- Cr6InSi in Pm-3, biaxially strained by +2% in the (001) plane: r2SCAN mass per unit volume 7.363 g/cm^3, mean NN distance 2.120 angstrom, shortest bond length from Si to its first coordination sphere 2.503 angstrom, distance from Si to its farthest first-shell neighbor 2.561 angstrom, out-of-plane strain ε⊥ for the (001) orientation -1.253 %
- KS in P6_3/mmc, initial structure: NiAs type: r2SCAN mass per unit volume 2.071 g/cm^3, mean NN distance 3.174 angstrom, cell length a 3.782 angstrom, length of lattice vector c 9.213 angstrom, shortest interatomic distance involving K 3.174 angstrom; vs expt.: KS (P-62m): density 1.973 g/cm³
- CdCu2GeS4 in P1: HSE06 mass per unit volume 4.541 g/cm^3, mean NN distance 2.289 angstrom, cell length a 6.617 angstrom, cell parameter along the b axis 6.618 angstrom, length of lattice vector c 7.748 angstrom; vs expt.: CdCu2GeS4 (orthorhombic, Pmn21): density 4.6 g/cm³ (calculated from X-ray cell)
- Fe2V in I4/mmm: r2SCAN (remark: doubtful) mass per unit volume 7.339 g/cm^3, mean NN distance 2.516 angstrom, cell length a 2.940 angstrom, length of lattice vector c 8.515 angstrom, mean Fe-site bond distance (CN = 14) 2.684 angstrom
- Mn2Fe5Ga in I4/mmm: PBEsol mass per unit volume 8.729 g/cm^3, mean NN distance 2.396 angstrom, cell length a 3.844 angstrom, length of lattice vector c 11.81 angstrom, mean Ga-site bond distance (CN = 14) 2.607 angstrom
- Se3Ti2 in R-3m: r²SCAN+rVV10 mass per unit volume 5.388 g/cm^3, mean NN distance 2.559 angstrom, cell length a 3.622 angstrom, length of lattice vector c 27.07 angstrom, mean Ti-site bond distance (CN = 6) 2.573 angstrom
- CdNZnZr4 in P-1: r2SCAN mass per unit volume 7.088 g/cm^3, mean NN distance 2.363 angstrom, cell length a 6.063 angstrom, cell parameter along the b axis 6.708 angstrom, length of lattice vector c 6.983 angstrom, mean N-site bond distance (CN = 6) 2.263 angstrom
- AsCl5 in P2_1/c: r²SCAN+D3(BJ) mass per unit volume 2.626 g/cm^3, mean NN distance 2.183 angstrom, cell length a 9.441 angstrom, cell parameter along the b axis 11.59 angstrom, length of lattice vector c 11.98 angstrom, lattice angle β of the conventional cell 103.1 deg